1. electron-impact ion-pair formation from gas-phase SiH2(OSiH3) giving SiH(OSiH3)⁺ and H⁻: ωB97M-V//ωB97X-D3(BJ) (remark: not checked against measurements) thermochemical onset at 0 K 9.91 eV
2. the gas-phase dissociative ionization e⁻ + SnCl2(NH3) → SnCl2⁺ + NH3 + 2 e⁻: PBE0-D3(BJ)//ωB97X-D3(BJ) (remark: not checked against measurements) thermochemical onset at 0 K 10.77 eV
3. electron-induced loss of a singly charged bromine cation from gas-phase PtBr(CO) leaving neutral Pt(CO) and 2 free electrons: PBE0-D3(BJ)//ωB97X-D3(BJ) (remark: not checked against measurements) thermochemical onset at 0 K 14.48 eV
4. the gas-phase dissociative electron attachment e⁻ + Me2C=CH2 → CH3C(CH2)2 + H⁻, parent molecule: isobutene: B2GP-PLYP-D3(BJ)//ωB97X-D3(BJ) (remark: not checked against measurements) thermochemical onset at 0 K 3.21 eV
5. gas-phase negative ion formation via e⁻ + GeBr3I → GeBr3 + I⁻: CCSD(T)//ωB97X-D3(BJ) (remark: not checked against measurements) thermochemical onset at 0 K -0.53 eV
6. gas-phase ion-pair formation e⁻ + YCl2(NEtMe) → YCl(NEtMe)⁺ (rearranged) + Cl⁻ + e⁻: r2SCAN-D4//ωB97X-D3(BJ) (remark: not checked against measurements) thermochemical onset at 0 K 7.31 eV
7. gas-phase dissociative ionization e⁻ + MoO2(OMe) → MoO(OMe)⁺ + O + 2 e⁻: PBE0-D3(BJ)//ωB97X-D3(BJ) (remark: not checked against measurements) thermochemical onset at 0 K 13.83 eV
8. electron-impact ion-pair formation from gas-phase SnCl2Br2 giving SnCl2Br⁺ and Br⁻: CCSD(T)//ωB97X-D3(BJ) (remark: not checked against measurements) thermochemical onset at 0 K 8.25 eV
9. the gas-phase dissociative ionization e⁻ + Si(NMe2)3(OEt) → Si(NMe2)2(OEt)⁺ + NMe2 + 2 e⁻: ωB97M-V//ωB97X-D3(BJ) (remark: not checked against measurements) thermochemical onset at 0 K 9.48 eV
10. gas-phase dissociative ionization e⁻ + InMe2(dmp) → InMe(dmp) + CH3⁺ + 2 e⁻, dmp: 3-dimethylaminopropyl: ωB97M-V//ωB97X-D3(BJ) (remark: not checked against measurements) thermochemical onset at 0 K 12.59 eV
11. gas-phase dissociative electron attachment e⁻ + MoCl3(OMe) → MoCl2(OMe)⁻ + Cl: CCSD(T)//ωB97X-D3(BJ) (remark: not checked against measurements) thermochemical onset at 0 K 1.64 eV
12. electron-induced heterolytic cleavage of an isolated N2F2 molecule into NF⁺ and NF⁻ ions, parent molecule: difluorodiazene: CCSD(T)//ωB97X-D3(BJ) (remark: not checked against measurements) thermochemical onset at 0 K 15.93 eV